{"compound": "Mg3BN3 (magnesium boron nitride)", "space_group": "P4/mmm, tetragonal", "system": "Mg vacancy (V_Mg), 2h position, fractional coordinates 0.5, 0.5, 0.26, optimal growth conditions for forming this defect", "method": "r2SCAN with HSE06 band edges", "remark": "further charges may be stable", "E_f(q = -1, EF = E_VBM) [eV]": 2.73, "E_f(q = -2, EF = E_VBM) [eV]": 3.69}
{"compound": "(BixRu1−x)2Te3 (x = 0.875)", "space_group": "R-3m, rhombohedral", "system": "random substitutional alloy", "method": "r2SCAN+rVV10", "alloy formation energy relative to the end members [meV/atom]": 24.0, "enthalpic interaction parameter [eV per shared site]": 0.548, "net magnetic spin moment μ_spin [Bohr magnetons per atom]": 0.02, "density [g/cm^3]": 7.70, "volume in excess of the Vegard's law prediction [%]": 0.2}
{"compound": "Ga2GeO5", "space_group": "Cmcm, orthorhombic", "system": "O self-interstitial (O_i)", "method": "HSE06", "(3+/2+) triple donor level above the valence band [eV]": 0.62, "(3+/2+) triple donor level below the conduction band [eV]": 3.92, "(2+/+) double donor level above the valence band [eV]": 1.38, "(2+/+) double donor level below the conduction band [eV]": 3.17, "(+/0) donor level above the valence band [eV]": 1.90, "donor ionization energy (+/0) [eV]": 2.64}
{"compound": "AlAs (aluminum arsenide)", "system": "diffusion of interstitial Cl, zinc-blende, q = +1", "method": "r2SCAN", "remark": "not checked against measurements", "3D migration barrier [eV]": 1.29}
{"compound": "BaO3", "space_group": "Aea2, orthorhombic", "system": "(010) slab, top layer O, then BaO", "method": "r2SCAN", "computed surface bandgap Eg [eV]": 2.85}
{"compound": "BaGe7P12", "space_group": "R-3", "system": "(02-21) surface, ending in P over P, from the bulk band edges", "method": "r2SCAN", "ionization energy [eV]": 5.10}
{"compound": "HgGa4As4Se", "space_group": "R3m, rhombohedral", "system": "C dopant on an As site (C_As), at (0, 0, 0.85), Wyckoff 3a", "method": "r2SCAN+rVV10 with HSE06 band edges", "acceptor ionization energy (0/−) [eV]": 0.02, "(0/−) acceptor level below the conduction band [eV]": 0.96}
{"compound": "Sc2Fe3Si", "space_group": "P6_3/mmc, hexagonal", "system": "neutral Sc vacancy (V_Sc), in the scandium-rich limit", "method": "r2SCAN", "formation energy before relaxation [eV]": 3.75, "net moment change [Bohr magnetons]": 1.1}
{"compound": "beta-silicon nitride", "space_group": "P6_3/m, hexagonal", "system": "O dopant on a N site next to a Si antisite on the N site (O_N–Si_N)", "method": "HSE06", "remark": "the host may rearrange around O_N(0)", "binding energy of the complex (neutral pair from neutral constituents, energy cost of separating the pair) [eV]": 2.09}
{"compound": "SrLaCuSe3", "space_group": "Cmcm", "system": "(130) surface, ending in Cu over SrSe, from the bulk band edges", "method": "HSE06", "E_vac − E_CBM [eV]": 2.71}
{"compound": "Ba2CrO4", "space_group": "Pnma, orthorhombic", "system": "(001) slab, top layer Ba, then 2 O", "method": "r2SCAN+U", "Δz of surface Ba (positive away from the slab center) [angstrom]": -0.17}
{"compound": "RbNbO3 (rubidium niobate)", "space_group": "P4mm, tetragonal", "system": "Ti dopant on a Nb site (Ti_Nb)", "method": "r2SCAN with HSE06 band edges", "remark": "further charges may be stable", "number of unpaired spins in charge state 0": 1, "number of unpaired spins in charge state -1": 0.00}
{"compound": "Be4TeO7", "space_group": "F-43m, cubic", "system": "(110) slab, top layer a half-occupied layer of Be2O4, then Be2TeO3", "method": "r2SCAN", "energy of occupied surface states above the valence band maximum [eV]": 0.64, "mean in-plane tensile surface stress [N/m]": -0.6}
{"compound": "LaBi3Se6", "space_group": "P2_1/m, monoclinic", "system": "La vacancy (V_La), optimal growth conditions for forming the defect", "method": "r2SCAN+rVV10 with HSE06 band edges", "E_f(q = +1, EF = E_VBM) [eV]": 2.19, "E_f(q = -1, EF = E_VBM) [eV]": 2.68, "E_f(q = -3, EF = E_VBM) [eV]": 3.59}
{"compound": "beta-Y5Mg24", "system": "(211) slab, top layer 2 Mg, then Y2Mg2", "method": "r2SCAN", "workfunction [eV]": 3.36}
{"compound": "zinc-blende gallium phosphide", "system": "Cd dopant on a Ga site next to the Ga vacancy (Cd_Ga–V_Ga)", "method": "r2SCAN", "remark": "Cd_Ga–v_Ga can rearrange into a lower defect", "(2−/3−) triple acceptor level above the valence band [eV]": 0.98, "(3−/4−) transition level above the valence band [eV]": 1.46}
{"compound": "ordered Sb2Se1.5S1.5", "space_group": "P2_1/m, monoclinic", "system": "(S_Se + Se_S) defect complex, charge: 0", "method": "r2SCAN+rVV10", "antisite pair formation energy (nearby sites) [eV]": 0.00}
{"compound": "baddeleyite-type hafnium oxide", "system": "Si dopant on a Hf site next to an interstitial H atom (Si_Hf–H_i)", "method": "HSE06", "binding energy of the complex (Fermi level at the host's own trapped hole's level, energy cost of separating the pair) [eV]": 0.10, "binding energy of the complex (Fermi energy at mid-gap, energy cost of separating the pair) [eV]": 0.70, "binding energy of the complex (neutral pair from neutral constituents, energy cost of separating the pair) [eV]": 1.58}
{"compound": "anatase titanium dioxide", "space_group": "I4_1/amd, tetragonal", "system": "O vacancy next to the Ti vacancy (V_O–V_Ti)", "method": "r2SCAN", "remark": "the host may rearrange around v_O–v_Ti(0)", "metastable acceptor ionization energy (0/−) [eV]": 1.40}
{"compound": "Bi2WO4(TeO3)2", "space_group": "C2/c, monoclinic", "system": "O self-interstitial (O_i), optimal growth conditions for forming the defect", "method": "r2SCAN+rVV10 with HSE06 band edges", "remark": "further charges may be stable", "midgap formation energy [eV]": 1.34}
{"compound": "corundum (alumina)", "system": "Ca dopant on an Al site next to a Ga dopant on an Al site (Ca_Al–Ga_Al)", "method": "PBE0", "binding energy of the complex (Ca_Al²⁺ + Ga_Al⁰ ⇌ (Ca_Al-Ga_Al)²⁺, energy cost of separating the pair) [eV]": 0.12, "binding energy of the complex (Ca_Al⁺ + Ga_Al⁰ ⇌ (Ca_Al-Ga_Al)⁺, energy cost of separating the pair) [eV]": 0.05, "binding energy of the complex (Ca_Al⁰ + Ga_Al⁰ ⇌ (Ca_Al-Ga_Al)⁰, energy cost of separating the pair) [eV]": 0.07, "binding energy of the complex (Ca_Al⁻ + Ga_Al⁰ ⇌ (Ca_Al-Ga_Al)⁻, energy cost of separating the pair) [eV]": 0.02}
{"compound": "spinel Sn3N4", "space_group": "Fd-3m", "system": "Nd on Sn's site, site 8a at 0.12 0.12 0.12", "method": "r2SCAN with HSE06 band edges", "remark": "4f levels left out", "acceptor ionization energy (0/−) [eV]": 0.07, "(0/−) acceptor level below the conduction band [eV]": 1.56}
{"compound": "CaAs2O6", "space_group": "P-31m, trigonal", "system": "Si dopant on an As site (Si_As), optimal growth conditions for forming the defect", "method": "r2SCAN with HSE06 band edges", "remark": "further charges may be stable", "E_f(q = 0, EF = E_VBM) [eV]": 2.03, "E_f(q = -1, EF = E_VBM) [eV]": 3.95}
{"compound": "double perovskite Mn2CrSbO6", "system": "(010) slab, top layer 2 O, then MnO", "method": "r2SCAN+U", "μ_loc (topmost Mn atoms) [Bohr magnetons]": 4.10, "μ_loc (topmost Cr atoms) [Bohr magnetons]": 2.29}